Compound	Space group	Case	Method	Remark	Result
NbSiC₂	P3m1, #156	[11̄00] axis strained uniaxially by +0.75%	CHGNet 0.3.0 (machine-learned potential)	-	strain energy per atom -0.015 meV/atom; uniaxial stress (tension positive) 1.027 GPa
Ag₆GaSn	Pmm2, #25	+1.5% equibiaxial strain in (001)	PET-MAD-S 1.6 (machine-learned potential)	-	strain energy per atom 2.171 meV/atom; average of the two in-plane principal stresses (tension taken as positive) 1.253 GPa
Sr2ZnMoO6	Fm-3m	+2% uniaxial strain along [001], other dimensions held	CHGNet 0.3.0+D3(BJ) (machine-learned potential)	-	strain energy per atom 2.523 meV/atom; uniaxial stress (tension positive) 3.148 GPa
In₂PAs	Pmn2₁, #31	+2.25% [010]/[001] shear strain	PET-OMAD-S (machine-learned potential)	-	strain energy per atom 1.036 meV/atom; stress in shear 0.537 GPa
NaSr₂LaTi₄O₁₂	P4̄2m, #111	+1.6% equibiaxial strain in (001)	PET-OMat-S (machine-learned potential)	-	strain energy per atom 5.487 meV/atom; average of the two in-plane principal stresses (tension taken as positive) 4.481 GPa
orthorhombic PdSn	-	+1% equibiaxial strain in (010)	MACE-MPA-0 (machine-learned potential)	-	strain energy per atom 0.561 meV/atom; average of the two in-plane principal stresses (tension taken as positive) 0.451 GPa
strontiofluorite (strontium fluoride)	-	-2% equibiaxial strain in (110)	LDA	-	strain energy per atom 6.442 meV/atom; average of the two in-plane principal stresses (tension taken as positive) -2.993 GPa
CoPd2Au2Cu	Pm	-1% biaxial strain in the (001) plane	PET-OMat-S (machine-learned potential)	-	strain energy per atom 2.291 meV/atom; average of the two in-plane principal stresses (tension taken as positive) -2.499 GPa
AlTaO₄ (aluminum tantalate)	Pbcn, #60	under biaxial strain of -3% in the (100) plane, other dimensions fixed	PBE	doubtful	strain energy per atom 34.70 meV/atom
Sc5In2N7	I4/mmm	-0.75% uniaxial strain along [001]	PBE	-	strain energy per atom 0.583 meV/atom; uniaxial stress (tension positive) -1.968 GPa
HgZnS₂	Cm, #8	-1.5% equibiaxial strain in (010)	PBEsol+D3(BJ)	-	strain energy per atom 2.475 meV/atom; average of the two in-plane principal stresses (tension taken as positive) -1.161 GPa
1T-hafnium disulfide	-	under biaxial strain of -3.6% in the (0001) plane, other dimensions fixed	LDA	-	strain energy per atom 33.51 meV/atom; average of the two in-plane principal stresses (tension taken as positive) -7.549 GPa
In₂Ga₂Sb₃P	R3m, #160	+1% equibiaxial strain in (0001)	PBEsol+D3(BJ)	doubtful: it includes the strain energy of another functional's geometry	strain energy per atom 12.33 meV/atom
wurtzite gallium nitride	P6₃mc, #186	under biaxial strain of +1.5% in the (0001) plane, other dimensions fixed	GFN1-xTB (tight binding)	-	strain energy per atom 4.195 meV/atom; average of the two in-plane principal stresses (tension taken as positive) 3.343 GPa
Tl2InGaSe4	I-42m	+3% uniaxial strain along [001]	PBE	-	strain energy per atom 5.185 meV/atom; uniaxial stress (tension positive) 1.960 GPa
CdHgZr₂S₆	R32, #155	under biaxial strain of +1.6% in the (0001) plane, other dimensions fixed	PBEsol	-	strain energy per atom 7.620 meV/atom; average of the two in-plane principal stresses (tension taken as positive) 3.484 GPa
YLuO₃	P3m1, #156	+3% equibiaxial strain in (0001)	CHGNet 0.3.0 (machine-learned potential)	-	strain energy per atom 16.87 meV/atom; average of the two in-plane principal stresses (tension taken as positive) 6.639 GPa
Ge₂Bi₂Te₅	Cm, #8	[100] axis strained by +2.25%, remaining dimensions unchanged	PET-MAD-S 1.6 (machine-learned potential)	-	strain energy per atom 2.714 meV/atom; uniaxial stress (tension positive) 1.119 GPa
Ga₇AlP₈	P4̄m2, #115	-2.4% equibiaxial strain in (001)	MACE-MPA-0 (machine-learned potential)	-	strain energy per atom 9.198 meV/atom; average of the two in-plane principal stresses (tension taken as positive) -2.995 GPa
PtPd₂NiSi₄	Pm, #6	+1.5% equibiaxial strain in (001)	PET-OMat-S (machine-learned potential)	-	strain energy per atom 3.860 meV/atom; average of the two in-plane principal stresses (tension taken as positive) 3.001 GPa
γ-pentaniobium trisilicide	-	-3% equibiaxial strain in (112̄0)	PET-MAD-S 1.6 (machine-learned potential)	-	strain energy per atom 31.61 meV/atom; average of the two in-plane principal stresses (tension taken as positive) -11.04 GPa
Zn₅Ga	P6̄m2, #187	[11̄00] axis strained uniaxially by -1.5%	PBEsol	doubtful	strain energy per atom 0.671 meV/atom
Ru₅NiGe₃Si₃	Imm2, #44	[010] axis strained uniaxially by +1.6%	PET-OMAD-S (machine-learned potential)	-	strain energy per atom 2.076 meV/atom; uniaxial stress (tension positive) 3.184 GPa
cubic SrTiO3	Pm-3m	-3% uniaxial strain along [111]	rigid-ion Morse (force field)	-	strain energy per atom 10.62 meV/atom; uniaxial stress (tension positive) -9.440 GPa
ScGeBi₃Se₇	P3m1, #156	+3.6% [0001]/[112̄0] shear strain	r2SCAN+rVV10	-	strain energy per atom 1.744 meV/atom; stress in shear 0.545 GPa
Zr₂MoN₃	P3̄m1, #164	-2% equibiaxial strain in (0001)	PET-OMAD-S (machine-learned potential)	-	strain energy per atom 9.981 meV/atom; average of the two in-plane principal stresses (tension taken as positive) -6.027 GPa
WMoCo₆	P6̄m2, #187	under biaxial strain of +1% in the (0001) plane, other dimensions fixed	EAM (force field)	-	strain energy per atom 3.120 meV/atom; average of the two in-plane principal stresses (tension taken as positive) 3.998 GPa
tetragonal PbTiO3	P4mm	+0.75% uniaxial strain along [110]	PET-OMat-S+D3(BJ) (machine-learned potential)	doubtful: it relaxed to a cell whose proportions differ from the given one's by over 8%	strain energy per atom 0.211 meV/atom; uniaxial stress (tension positive) 0.901 GPa
Ni₂CuZn₃	P4/mmm, #123	under biaxial strain of +2% in the (110) plane, other dimensions fixed	PET-OMat-S (machine-learned potential)	-	strain energy per atom 8.432 meV/atom; average of the two in-plane principal stresses (tension taken as positive) 5.183 GPa
SbNbSe₄	-	two-dimensional structure, ε_biax = +0.75% in plane	PET-OMat-S (machine-learned potential)	-	strain energy per atom 0.965 meV/atom; mean in-plane 2D stress (positive = tensile) 0.477 N/m
WMoS3Se	P3m1	-3% biaxial strain in the (0001) plane	PBE+D3(BJ)	-	strain energy per atom 30.15 meV/atom; average of the two in-plane principal stresses (tension taken as positive) -9.289 GPa
Pb6SSe2Te3	C2/m	+3.6% biaxial strain in the (001) plane, other dimensions held	GFN1-xTB (tight binding)	-	strain energy per atom 44.05 meV/atom; average of the two in-plane principal stresses (tension taken as positive) 6.667 GPa